Simulation summary

MgCo2P2 (I4/mmm, tetragonal) was studied in r2SCAN+rVV10, where its density of electronic states g(E) within roughly 0.2 eV on either side of the Fermi level equals 0.468 states/eV per atom. Ir6SiGe (I-42m, tetragonal) was studied in r2SCAN+SOC, where its density of electronic states g(E) within roughly 0.2 eV on either side of the Fermi level equals 0.552 states/eV per atom.